Q: What does r2SCAN give for ZnSeO₃ (No. 62)?
A: The slope of ω(P) for the highest-energy phonon is 2.0 cm-1/GPa, the Grüneisen parameter of the highest-frequency mode is 0.24, the min. Grüneisen γ (modes ≥ 50 cm-1) is 0.1 and the bulk modulus of elasticity is 94 GPa.